First-principles data

* monoclinic HfO2 (P21/c), Fe on Hf's site, in its lowest form at each charge: DFT-HSE06 (remark: the supercell may bias an open shell's anisotropy; not checked against measurements) P_min (q = -2, E_F at VBM), lowest principal value of the elastic dipole tensor P_ij (P > 0 for expansion) -0.1 eV, median eigenvalue of P_ij for q = -2 and E_F = E_v (positive = lattice expansion) 0.5 eV, highest principal component of the elastic dipole tensor, P_max (charge state -2, Fermi level at the valence band maximum, positive for expansion of the host) 9.1 eV